Sn6Ti10Si (space group P-31m, No. 162)
functional: r²SCAN
electronic DOS at the Fermi energy: 0.67 per eV per atom

Ti3Ir2Sn3 (space group P-62m)
functional: r²SCAN
electronic DOS at the Fermi energy: 0.57 per eV per atom

Bi2WTi4 (space group I4/mcm, No. 140)
functional: r²SCAN
electronic DOS at the Fermi energy: 0.38 per eV per atom

Ni5Te4 (space group I4/m, No. 87)
functional: r²SCAN
electronic DOS at the Fermi energy: 0.71 per eV per atom

PtNi2 (space group Pnma, No. 62)
functional: r²SCAN
electronic DOS at the Fermi energy: 0.69 per eV per atom

ZnPt3La3 (space group Cmcm, No. 63)
functional: r²SCAN
electronic DOS at the Fermi energy: 0.70 per eV per atom

Sr2Pt3CuZn4 (space group P-4m2)
functional: r²SCAN
electronic DOS at the Fermi energy: 0.35 per eV per atom

Ho2CoGa8 (space group P4/mmm)
functional: r²SCAN
electronic DOS at the Fermi energy: 0.32 per eV per atom

ZnCuCa2 (space group P4/mmm, No. 123)
functional: r²SCAN
electronic DOS at the Fermi energy: 0.74 per eV per atom

Ga7PdY2 (space group P4mm, No. 99)
functional: r²SCAN
electronic DOS at the Fermi energy: 0.22 per eV per atom

InRh5Ca2Si2 (space group P4/mbm, No. 127)
functional: r²SCAN
electronic DOS at the Fermi energy: 0.35 per eV per atom

Zn6ScY (space group P4/mmm, No. 123)
functional: r²SCAN
electronic DOS at the Fermi energy: 0.30 per eV per atom

MgW4O12 (space group P-42m)
functional: r²SCAN+U
electronic DOS at the Fermi energy: 0.13 per eV per atom

Sn2Pt3Rh (space group Pmc21, No. 26)
functional: r²SCAN
electronic DOS at the Fermi energy: 0.32 per eV per atom

ZrHfCTe (space group P-6m2, No. 187)
functional: r²SCAN
electronic DOS at the Fermi energy: 0.19 per eV per atom

Ni2Mg2H5 (space group P4/mmm, No. 123)
functional: r²SCAN
electronic DOS at the Fermi energy: 0.13 per eV per atom

Cu2Pt2Ti (space group C2/m, No. 12)
functional: r²SCAN
electronic DOS at the Fermi energy: 0.45 per eV per atom

Mo2Ta3Ti (space group P4/mmm, No. 123)
functional: r²SCAN
electronic DOS at the Fermi energy: 1.04 per eV per atom

ZrTiAl (space group Cmcm)
functional: r²SCAN
electronic DOS at the Fermi energy: 0.68 per eV per atom

SnEuP (space group P4/nmm, No. 129)
functional: r²SCAN+rVV10
electronic DOS at the Fermi energy: 0.58 per eV per atom

Hf2Ti3Fe2 (space group C2/m)
functional: r²SCAN
electronic DOS at the Fermi energy: 0.99 per eV per atom

Zn3Au4CaSr2 (space group P-4m2, No. 115)
functional: r²SCAN
electronic DOS at the Fermi energy: 0.47 per eV per atom

FeAg2Rb3Cl9 (space group P-3m1, No. 164)
functional: r²SCAN+U+rVV10
electronic DOS at the Fermi energy: 0.11 per eV per atom

Zr4CS5 (space group C2/m)
functional: r²SCAN
electronic DOS at the Fermi energy: 0.34 per eV per atom

Y4Si7 (space group Pmm2, No. 25)
functional: r²SCAN
electronic DOS at the Fermi energy: 0.39 per eV per atom

SnSc2S (space group R3m, No. 160)
functional: r²SCAN
electronic DOS at the Fermi energy: 0.56 per eV per atom

antiperovskite CuMn3N (space group Pm-3m, No. 221)
functional: r²SCAN
electronic DOS at the Fermi energy: 0.29 per eV per atom

In9Mg3Sr (space group C2/m, No. 12)
functional: r²SCAN
electronic DOS at the Fermi energy: 0.40 per eV per atom

BiSc2As (space group P63/mmc, No. 194)
functional: r²SCAN
electronic DOS at the Fermi energy: 0.23 per eV per atom

Zn4IrNi15 (space group P4/mmm, No. 123)
functional: r²SCAN
electronic DOS at the Fermi energy: 0.70 per eV per atom

Au12Cu3V (space group P4/mmm, No. 123)
functional: r²SCAN
electronic DOS at the Fermi energy: 0.43 per eV per atom

Sn2Ga2In (space group P4/mbm, No. 127)
functional: r²SCAN
electronic DOS at the Fermi energy: 0.51 per eV per atom